First-principles data

Formula; Symmetry; Case; Functional; Remark; Result
amorphous SiO2 surface carrying 4.1 × 10¹⁴ OH/cm²; -; "band of the Si-O stretch of OH bonded to Si (mixed with the Si-O stretch of O bonded to Ru and Si; the higher in wavenumber of 2 such; one mode per cell) at the reacting site after the step O-H* + O-Ru(EtCp)* → (O)2Ru* + EtCpH (earlier: Ru(EtCp)(dmpd) binds at O-H and loses dmpd as Hdmpd; dmpd = 2,4-dimethylpentadienyl), 1.5 nm² per periodic cell"; GGA-PBEsol; "such values missed their lab check in r2SCAN+rVV10; one small patch, and a learned potential made the glass; the product may have lower forms"; harm. freq. 967 cm-1
bimolecular gas-phase abstraction step Cl + CoH(PF3)4 → Co(PF3)4 + HCl; -; -; ωB97X-D3(BJ); -; "bond length r(Co–H) (reactant 1, reacting bond) 1.48 Å; Co–H Mayer bond order in the first reactant (reacting bond) 0.64; Hirshfeld stockholder charge of the first reactant's cobalt atom -0.29 e"
amorphous phase of In-Ga-Zn-O with 2:1:1 cation stoichiometry; -; "O atom (neighbours Ga at 1.83 Å (which has 4 O), Zn at 2.04 Å (4 O), In at 2.13 Å (5 O), Zn at 2.32 Å (4 O); 2.01 Å from the defect) at an O vacancy (charge +2; the missing O was bonded to 1 In, 1 Ga and 2 Zn; nearest metals Zn at 1.9 Å, In at 2.4 Å, Zn at 2.8 Å, Ga at 2.8 Å and Ga at 3.6 Å), 1 eV broadening applied, energy calibrant: measured ZnO peak"; r2SCAN with half a core hole; "not checked against measurements; a learned potential made the glass; includes a lasting rearrangement of the glass"; "O K-edge absorption cross section at the 1st of 3 peaks 1.46 Mb; O K-edge XAS intensity at the top of peak 2 of 3 (as a cross section) 0.93 Mb; photoabsorption cross-section σ at the 3rd of 3 O K-edge peaks 0.42 Mb"
β-Ga2O3; -; Fe-on-Ga substitution next to a Mg-on-Ga substitution (FeGa–MgGa), charge +1, spin 3/2, on the Ga site with 6 O at a mean 2.00 Å and the Ga site with 6 O at a mean 2.00 Å, about C1 symmetry, nucleus: Mg with 6 O at 1.97 to 2.20 Å, part of the defect, 3.08 Å from the atom with the most spin; DD-PBE0 on HSE06 geometries; the ground state is unsure; Voronoi spin population of the atom 0.004 electrons
aminated m-HfO2(001) holding bridging NH2 and bridging OH at 3.8 and 3.8 per nm² respectively; -; recoil ejection of Hf from the surface, kick along the outward normal to the Hf atom, which has 5 Hf-O and 1 Hf-N bonds to the surface and lies 2.15 Å below the highest atom, 1.06 nm² cell at 0 K, one trajectory after a recoil of 12.29 eV, the departing fragment being the kicked atoms with any ligands that hung on them, less any that have broken away; r2SCAN molecular dynamics; may be off, as the trajectory didn't conserve energy well; "retarding force on the leaving fragment at 14.8 fs 6.84 eV/Å; retarding force on the leaving fragment at 31.3 fs 4.71 eV/Å; retarding force on the leaving fragment at 50.8 fs 3.78 eV/Å; retarding force on the leaving fragment at 76.3 fs 4.41 eV/Å; retarding force on the leaving fragment at 109.3 fs 0.42 eV/Å; retarding force on the leaving fragment at 154.3 fs -0.58 eV/Å"
cubic ordered Mg0.125Zn0.875Se; F-43m; Pt-on-Zn substitution (PtZn), ordered alloy, Wyckoff 4b, NN: 4 Se, d_avg = 2.47 Å, Δμi = 0 vs. pure elements; r2SCAN with HSE06 band edges; not checked against measurements; "formation energy (EF = Eg/2) 2.96 eV; preferred defect charge q with the electron chemical potential at mid-gap 0.00 e"
hexagonal Re; P63/mmc; freestanding NW (wire axis ∥ [0001], D = 1.25 nm), 37 atoms per unit cell, T = 300 K, transport along the wire axis; PBEsol + non-self-consistent spin-orbit coupling on rescaled r2SCAN geometries; not checked against measurements; "ballistic conductance Gb with EF shifted by -0.2 eV 9.84 G₀; ballistic conductance Gb with EF shifted by -0.1 eV 10.3 G₀; ballistic conductance Gb with EF shifted by +0.1 eV 8.88 G₀; ballistic conductance Gb with EF shifted by +0.2 eV 8.50 G₀"
clean W(110); -; "band of the skeletal bend at N bonded to two C and two W (mixed with the antisymmetric W-N stretch of N bonded to two C and two W; the 2nd highest in wavenumber of 3 such; one mode per cell) at the reacting site after the step SiMe3(NMe2) → SiMe3* + NMe2*, 1.1 nm² per periodic cell"; r2SCAN+rVV10; "not checked against measurements; the product may have lower forms"; infrared intensity per cell for polarization perpendicular to the surface 0.0 km/mol
anatase TiO2 with 1 Zn for Ti and 2 Sb for Ti in 16 formula units; -; lowest arrangement found, stress-free, space group C2, the ideal anatase cell's axes a ≤ b, single domain at 0 K and fixed strain; GGA-PBEsol; the same calculation in r2SCAN+rVV10 missed its lab check; "Tr(ε_static)/3 41.7; static relative permittivity along the a axis 50.5; static dielectric constant along b 50.5; static permittivity parallel to the c axis 24.2"
cubic Pd; Fm-3m; He interstitial (He(i)), alternative low-energy site, He coordinated by 3 Pd, 1.42 Å from the nearest ideal Pd position; r²SCAN; "run without spin, though r2SCAN would give the crystal moments; rough, from a coarse k-mesh"; relaxation volume 10.3 Å³
bare Si(111), with adatoms and rest atoms (2×2); -; O atom (bonded to H and C, and to Si of the surface) of intact adsorbed EtOH, coverage 0.65 per nm²; r2SCAN+rVV10; the real surface's full reconstruction is left out; "r(O-H) 0.97 Å; r(O-C) 1.48 Å; adsorbate–surface O–Si bond length 2.00 Å; height relative to the topmost heavy atom of the surface before adsorption 2.0 Å"
a-In-Ga-O (cation ratio In:Ga = 1:5); -; "O atom (bonded to 3 Ga; 3.07 Å from the defect) at an O vacancy with two H 4.0 and 5.8 Å away (charge +2; as one H on metal and a hydroxyl; the missing O was bonded to 3 Ga; the metals nearest to the vacant site are Ga at 2.1 Å, Ga at 2.2 Å, Ga at 2.6 Å, Ga at 2.8 Å and Ga at 3.0 Å)"; r²SCAN; "such values missed their lab check; a learned potential made the glass; includes a lasting rearrangement of the glass"; "¹⁷O quadrupolar coupling constant C_Q 6.32 MHz; EFG asymmetry parameter η 0.48"
hexagonal MoC; P-6m2; fluorine trapped by the carbon vacancy, fluorine with 6 Mo and 8 C in its coordination shell; r²SCAN; -; "minimum F-Mo distance 2.27 Å; minimum F-C distance 2.80 Å; distance from F to the nearest ideal C lattice site (vacant) 0.00 Å"
a bilayer of GaSe-type GaInSe2 (Se-In-Ga-Se from the bottom) on SnSe2 in AbC BccB stacking; -; sites lettered from the bottom, anions in capitals, strained to a common lattice; rev-vdW-DF2 with spin-orbit coupling; not checked against measurements; "E_VBM relative to the top-surface vacuum level, at k = Γ + 0.25(K − Γ) -5.785 eV; VBM weight on layer 1 from the bottom 29 %; VBM weight on layer 2 from the bottom 71 %; E_CBM(M) − E_vac (top side) -5.233 eV; wavefunction weight on layer 1 from the bottom at the conduction band edge Ec 96 %; wavefunction weight on layer 2 from the bottom at the conduction band edge Ec 4 %"
O-site vacancy in 1:1 In:Zn amorphous oxide (cation atomic ratio); -; average over 6 sites, each O site surrounded by 2 In + 2 Zn; HSE; "a learned potential made the glass; not checked against measurements"; minimum one-hop energy barrier for vacancy migration, charge +2 0.77 eV
LiNbO3-type LiTaO3; -; Ni-on-Ta substitution (NiTa); r2SCAN with HSE06 band edges; "a charge may not be stable; this method missed its lab check on levels"; "no-phonon line energy for electron trapping by the defect in charge state -2 3.10 eV; Franck–Condon shift for electron capture at charge -2 1.07 eV; average vibrational quantum for electron capture by a centre of charge -2 83 meV; S (Huang–Rhys, lower bound) for e⁻ capture at q = -2 12.9; classical barrier for nonradiative electron capture in the -2 charge state 0.95 eV; emission FWHM at room temperature for electron capture in charge state -2 0.73 eV"